First-principles data

| formula | symmetry | case | functional | remark | result |
|---|---|---|---|---|---|
| BaSrGa6Al2 | P4mm | - | GGA-PBEsol | - | volume 21.8 Å³ per atom |
| Mg6MnFeO8 | P4/mmm | S incorporated on the O sublattice (SO) (next to 6 Mg), 1 in 16 | r²SCAN | - | spin polarization near EF 100 %; net μ_spin per cell 2 μ_B; highest spin magnetic moment among all atomic sites 4.332 μ_B |
| Co2ZrSi2 | I4/mmm | Au substituting for Si, 1 in 10 | vdW-DF3-opt1 | - | average DOS within approximately ±0.4 eV of the Fermi level 0.623 states/eV per atom |
| NiFe | - | (110)-oriented film, about 9 Å thick ({100} on the underlying cubic axes) | GGA-PBEsol | - | average DOS within approximately ±0.2 eV of the Fermi level 0.847 states/eV per atom; spin polarization near EF -62.42 %; highest spin magnetic moment among all atomic sites 2.906 μ_B |
| HfRh6SiP3 | P-6 | - | r²SCAN | - | average DOS within approximately ±0.4 eV of the Fermi level 0.430 states/eV per atom |
| Ti3Ru | Fm-3m | W incorporated on the Ti sublattice (WTi) (next to 4 Ru and 4 Ti), 1 in 24 | GGA-PBEsol | - | spin polarization near EF -0.16 % |
| CsBiSTe | R3m | (11-20) facet, 13.0 Å film | GGA-PBEsol | - | conduction band minimum below the vacuum level 2.58 eV |
| Mo2Co3Si4 | Imm2 | (010) facet, 11.6 Å film | r²SCAN | - | average nearest-neighbor distance ⟨dNN⟩ 2.292 Å; slab thickness between the outermost nuclei 9.691 Å; shortest interatomic distance d_min 2.198 Å |
| Li2CdTl | F-43m | - | DFT-LDA | - | average DOS within approximately ±0.2 eV of the Fermi level 0.251 states/eV per atom; mean magnitude of the group velocity on the Fermi surface 11.06 10⁵ m/s |
| Ca3Mg2Al7 | C2/m | - | GGA-PBEsol | - | volume 21.1 Å³ per atom |
| Sc2Bi3SbTe9 | P1 | neutral vacancy on the Te sublattice (VTe) (site 6 of 9), 30-atom cell, from the pure elements | DFT-LDA | doubtful: it includes the strain energy of another functional's geometry | defect formation enthalpy ΔHf 2.05 eV |
| Mn8In | I4/mmm | - | WC | doubtful: it includes the strain energy of another functional's geometry | formation energy per atom 0.12 eV/atom |
| Ag4Cu | Cmcm | (100) facet, 4.0 Å film | MACE-MPA-0 (machine-learned potential) | - | specific surface energy 0.84 J/m2 |
| Sc2Hf3NbN6 | C2/m | neutral Sc-on-Hf antisite defect (ScHf) (site 2 of 2), 36-atom cell, from the pure elements | r²SCAN | doubtful | defect formation enthalpy ΔHf -0.74 eV |
| SnGe3Si2N8 | C2/m | neutral vacancy on the Ge sublattice (VGe) (4-fold site), 28-atom cell, from the pure elements | r²SCAN | - | defect formation enthalpy ΔHf 7.63 eV |
| Nb3Al2 | P4/mbm | (100) facet, 17.4 Å film | GGA-PBEsol | - | specific surface energy 2.62 J/m2 |
| SrPdO3 | Cmcm | - | r²SCAN | - | θD^el 493.4 K |
| Rb2TeBr4I2 | I4/m | (101) facet, 12.7 Å film | BEEF-vdW | - | ionization potential 6.17 eV |
| BaCaPt | P4/nmm | (100) facet, 11.8 Å film | BEEF-vdW | - | work function φ 2.83 eV |
| W3MoS3Se5 | Pm | Fe incorporated on the Mo sublattice (FeMo), 1 in 4 | HSE | - | theoretical largest gap near EF 0.617 eV; theoretical energy gap between occupied and unoccupied states 0.617 eV; net μ_spin per cell 2 μ_B; highest spin magnetic moment among all atomic sites 2.380 μ_B |
| NbMoWSSe5 | Cm | - | PET-OMAD-S (machine-learned potential) | doubtful: it includes the strain energy of another functional's geometry | enthalpy of mixing ΔH_mix from the Cm end members NbMo2SSe5 and NbW2SSe5 -1.232 meV/atom |
| Ta3Mo | P-1 | neutral vacancy on the Ta sublattice (VTa) (site 3 of 3), 32-atom cell | GGA-PBEsol | - | average DOS within approximately ±0.4 eV of the Fermi level 1.010 states/eV per atom |
| FeIr2Pd | R3m | (11-20) facet, 5.4 Å film | HISS | - | theoretical bandgap energy 0.00 eV |
| BaMg2As2O8 | R-3 | Sn incorporated on the As sublattice (SnAs), 1 in 8 | N12 | - | net μ_spin per cell 1 μ_B; highest spin magnetic moment among all atomic sites 0.546 μ_B |
| Y6In2O | Fm-3m | Si substituting for In, 1 in 8 | r²SCAN | - | lattice parameter a 9.645 Å; mean dopant-site bond length (CN = 12) 3.347 Å; ΔV_atom/V_atom -1.154 % |
| cubic perovskite BaNbO3 | Pm-3m | - | rVV10 | doubtful | average DOS within approximately ±0.4 eV of the Fermi level 0.294 states/eV per atom |
| BaV2O6 | P21/c | - | r²SCAN | - | lattice parameter a 4.545 Å; unit cell dimension b 5.316 Å; c lattice constant 9.939 Å; density 4.646 g/cm^3; average nearest-neighbor distance ⟨dNN⟩ 1.829 Å; lattice parameter β (conventional cell) 93.71 deg |
| ZrTiPt2Si2 | R3m | (11-20) facet, 8.4 Å film | HSE | doubtful: it includes the strain energy of another functional's geometry | specific surface energy 2.24 J/m2 |
| Ti3MoRh2 | P-3m1 | - | r²SCAN | - | lattice parameter a 4.386 Å; c lattice constant 10.71 Å; density 8.287 g/cm^3; average nearest-neighbor distance ⟨dNN⟩ 2.639 Å; shortest interatomic distance d_min 2.593 Å |
| Y4AlCl5 | C2/m | (010) facet, 3.7 Å film | GGA-PBEsol | doubtful: the gap is so narrow that the bands may be crossed or inverted | theoretical min. direct gap 0.099 eV |
| B2 FeSi | - | (110) facet, 5.8 Å film | GGA-PBEsol | - | work function φ 5.04 eV |
| SnGeSi3 | R-3m | Bi incorporated on the Sn sublattice (BiSn), 1 in 6 | optPBE-vdW | doubtful: it includes the strain energy of another functional's geometry | energy of substitution 1.15 eV |